Simulation summary

In experiments on unstrained SiTe (amorphous), the optical gap is 1.24 eV (mobility edge to mobility edge transition, pump-probe reflectivity). MVS predicts that SiTe [Imma] (on the lattice of SiSe) has a theoretical bandgap of 0.00 eV.